DFT results

PBEsol run on Sn₂Au (space group Fm3̄m) finished: theoretical density = 9.702 g cm⁻³, mean distance to the closest neighbouring atom = 2.890 Å, lattice parameter along the a axis = 6.675 Å, average distance from the Sn site to its 4 nearest neighbors = 2.890 Å; vs lab value: Sn2Au (ε, orthorhombic, Pbca): density 10.07 g/cm³
MACE-MPA-0 (machine-learned potential) run on PbSi₂ (space group P3m1) finished: average volume per atom = 27 Å³ per atom
PBEsol run on CuZr (space group Pm-3m) finished: average volume per atom = 17 Å³ per atom
PET-OMat-S (machine-learned potential) run on dicobalt boride (space group I4/mcm), -1.5% biaxial strain in the (001) plane finished: energy relative to the unstrained structure = 5.545 meV atom⁻¹, average of the two in-plane principal stresses (tension taken as positive) = -6.996 GPa
LDA run on Co₃IrSi₄ (space group Pm) (remark: doubtful: it includes the strain energy of another functional's geometry) finished: formation energy from the elements = -0.7 eV/atom
MACE-MPA-0+D3(BJ) (machine-learned potential) run on wurtzite aluminium phosphide, -3.6% biaxial strain in the (11-20) plane finished: softest optical mode frequency at q = 0 (negative if unstable) = 95.86 cm-1
r2SCAN run on WMoN2 (space group Pmm2), -1% biaxial strain in the (100) plane finished: density of states N(E) averaged over approximately EF ± 0.2 eV = 0.506 states/eV per atom, energy relative to the unstrained structure = 5.083 meV atom⁻¹, average of the two in-plane principal stresses (tension taken as positive) = -7.963 GPa
LDA run on AlGaN₂ (space group R3m), +2% biaxial strain in the (0001) plane finished: average volume per atom = 11 Å³ per atom
PBEsol run on TiZrHfGeO₈ (space group I4̄), -0.75% uniaxial strain along [001] finished: mean transverse strain ε_trans = 0.167 %
MACE-MPA-0 (machine-learned potential) run on In₄HgMgS₈ (space group F4̄3m), +3% biaxial strain in the (110) plane finished: energy relative to the unstrained structure = 13.32 meV atom⁻¹, average of the two in-plane principal stresses (tension taken as positive) = 2.987 GPa
LDA run on VNb2GeSi5 (space group I4mm), at 3 GPa finished: average volume per atom = 14 Å³ per atom
PET-OMAD-S (machine-learned potential) run on GaAlNSb (space group P-6m2) finished: softest optical mode frequency at q = 0 (negative if unstable) = -382.9 cm-1
PBE run on Sn₂CuAu (space group P3̄m1), +1.6% biaxial strain in the (0001) plane, other dimensions held finished: calculated band gap Eg = 0.0 eV
PET-MAD-S 1.6 (machine-learned potential) run on Ge₂SSe₃ (space group C2), +0.8% uniaxial strain along [001] finished: average volume per atom = 27 Å³ per atom
PBE run on Sn₂SSe (space group P4/mmm), +1.6% uniaxial strain along [100] finished: softest optical mode frequency at q = 0 (negative if unstable) = -98.41 cm-1
PBEsol run on AlZr₂ (space group I4/mcm) finished: density of states N(E) averaged over approximately EF ± 0.2 eV = 1.091 states/eV per atom
PBEsol run on Bi₂In₃Ag₃ (space group Pm), at 3 GPa finished: density of states N(E) averaged over approximately EF ± 0.2 eV = 0.374 states/eV per atom
r2SCAN run on AlCuAgPt (space group Pmmm) finished: lattice parameter along the a axis = 3.566 Å, b-axis lattice constant = 3.887 Å, c = 4.156 Å, theoretical density = 11.34 g cm⁻³, mean distance to the closest neighbouring atom = 2.637 Å, minimum first-shell coordination distance d_min of Cu = 2.637 Å
PET-OMat-S (machine-learned potential) run on TiZrHfN₃ (space group P3m1) finished: Hill-averaged shear modulus GH = 143.2 GPa, Hill-averaged Young's modulus = 359.3 GPa, stiffness matrix element C11 = 419.1 GPa, stiffness matrix element C12 = 138.4 GPa, stiffness matrix element C13 = 168.0 GPa, stiffness matrix element C33 = 404.4 GPa
PW91 run on L12 FePd₃ (space group Pm3̄m), +2.4% biaxial strain in the (001) plane, other dimensions held finished: density of states N(E) averaged over approximately EF ± 0.2 eV = 0.729 states/eV per atom, average band velocity magnitude at EF = 3.303 10⁵ m/s, spin polarization around the Fermi energy = -43.76 %, highest spin moment of any atom = 3.408 μB; vs lab value: unstrained FePd3 (Cu3Au type, Pm-3m): ordered moment 2.73 μB (for Fe, 300 K, neutron diffraction and magnetization)
PBEsol run on Zn4TeSe2S (space group P-42m) finished: stiffness matrix element C13 = 51.74 GPa, stiffness matrix element C33 = 87.95 GPa, stiffness matrix element C44 = 38.82 GPa, polycrystalline Poisson's ratio ν (Hill average) = 0.306, longitudinal acoustic velocity (polycrystalline average) = 4.398 km s⁻¹, isotropic aggregate VS = 2.326 km s⁻¹
PET-OMAD-S (machine-learned potential) run on Ga4PAs2Sb (space group Pmm2) finished: bulk modulus K = 62 GPa
PBEsol run on Pd₂IrCo₂Si₅ (space group P4mm) finished: lattice parameter along the a axis = 2.845 Å, c = 15.21 Å, theoretical density = 8.951 g cm⁻³, mean distance to the closest neighbouring atom = 2.469 Å, minimum first-shell coordination distance d_min of Pd = 2.599 Å, maximum first-shell bond length around palladium = 3.096 Å
MS2 run on alpha-caesium chloride finished: conduction-band effective mass = 0.57 m0